Computed values

Task: estimate the PET-OMAD-S (machine-learned potential) result for tetragonal S8Si3Sn (P-4).
Answer: volume per atom 23.2 Å³ per atom